compound; space group; method; result
Ni2Y5; C2/c; DFT-r2SCAN; "average Bader charge of Y 1.07 e; average Bader charge of Ni -2.67 e"
La3Mg2Ag; P4/mmm; DFT-r2SCAN; "average Bader charge of La 0.86 e; average Bader charge of Mg -0.56 e; average Bader charge of Ag -1.44 e"
C18H20Cd2N10O12; P-1; r2SCAN+rVV10; "average Bader charge of Cd 1.39 e; average Bader charge of C 0.93 e; average Bader charge of O -1.25 e; average Bader charge of N -1.12 e; average Bader charge of H 0.33 e"
Ga9Pt2Ca3; Immm; DFT-r2SCAN; "average Bader charge of Ca 1.37 e; average Bader charge of Pt -1.34 e; average Bader charge of Ga -0.16 e"
SnCaSr2O; P4/mmm; r2SCAN+rVV10; "average Bader charge of Sr 1.33 e; average Bader charge of Ca 1.37 e; average Bader charge of Sn -2.47 e; average Bader charge of O -1.56 e"
NpGd3O4Br4; Amm2; r2SCAN+rVV10; "average Bader charge of Gd 2.10 e; average Bader charge of Np 2.08 e; average Bader charge of O -1.35 e; average Bader charge of Br -0.75 e"
U3BiO4; P4/mmm; r2SCAN+U; "average Bader charge of Bi -1.24 e; average Bader charge of U 2.21 e; average Bader charge of O -1.34 e"
Ag2GaSnTe4; Fmm2; r2SCAN+rVV10; "average Bader charge of Ag 0.13 e; average Bader charge of Ga 0.68 e; average Bader charge of Sn 0.73 e; average Bader charge of Te -0.42 e"
K8HI4Br3; R-3m; r2SCAN+rVV10; "average Bader charge of K 0.83 e; average Bader charge of H -0.81 e; average Bader charge of I -0.82 e; average Bader charge of Br -0.84 e"
MnCuFr2S4; Fddd; r2SCAN+rVV10; "average Bader charge of Fr 0.84 e; average Bader charge of Cu 0.57 e; average Bader charge of Mn 1.17 e; average Bader charge of S -0.85 e"
FeLaGe3; I4mm; DFT-r2SCAN; "average Bader charge of La 1.52 e; average Bader charge of Fe -0.14 e; average Bader charge of Ge -0.46 e"
V4ZnGa3; Pmna; DFT-r2SCAN; "average Bader charge of V 0.61 e; average Bader charge of Zn -0.46 e; average Bader charge of Ga -0.66 e"